Cd3Be4S6Se in R3m was studied in DFT-PBEsol, where its bulk modulus equals 72 GPa. Within DFT-PBEsol, orthorhombic MnNi₅ in Cmmm is found to have a bulk modulus of 209 GPa. Within SevenNet-l3i5 (machine-learned potential), trigonal CsIrSe₂ in P3̄m1 is found to have a bulk modulus of 54 GPa. Sr2Pd3Ge in R-3m was studied in MACE-MPA-0 (machine-learned potential), where its bulk modulus equals 70 GPa. Within PET-OMat-S (machine-learned potential), monoclinic Y₆Al₂CrN₃ in C2/m (remark: not the ground state) is found to have a bulk modulus of 74 GPa. Within PET-OMAD-S (machine-learned potential), cubic Ba₂CdSeO₆ in Fm3̄m is found to have a bulk modulus of 128 GPa. Within DFT-PBEsol, Cs2TeCl4Br2 in I4/mmm is found to have a bulk modulus of 11 GPa. Within DFT-PBEsol, tetragonal FeIr₂Al₃ in P4/mmm is found to have a bulk modulus of 230 GPa. rhombohedral PbLa₂SnO₆ in R3 was studied in DFT-r2SCAN, where its bulk modulus equals 92 GPa. cubic ScPdAs in F4̄3m was studied in DFT-PBEsol, where its bulk modulus equals 120 GPa. Within PET-OMAD-S (machine-learned potential), hexagonal Hg₃STe₂ in P6₃mc is found to have a bulk modulus of 44 GPa. cubic ordered Cs₀.₅Na₀.₅TaO₃ in Fm3̄m was studied in DFT-PBEsol, where its bulk modulus equals 200 GPa. cubic Sc₆Ga₂O in Fm3̄m was studied in MACE-MPA-0 (machine-learned potential), where its bulk modulus equals 78 GPa. Within DFT-PBEsol, tetragonal AcAgOSe in P4/nmm is found to have a bulk modulus of 73 GPa. monoclinic Y₃BiO₂S₄ in Cm was studied in SevenNet-0 (machine-learned potential), where its bulk modulus equals 85 GPa. Within PET-OMAD-S (machine-learned potential), orthorhombic NbW₂C₂N in Amm2 is found to have a bulk modulus of 344 GPa.